First-principles data

Within r2SCAN, Ag2SSeSnTe in Cc, No. 9 is found to have a formation energy per atom of -0.2 eV/atom.

Within PET-OMat-S (machine-learned potential), RbKCa2Sb2 in P4mm is found to have a formation energy per atom of -0.8 eV/atom.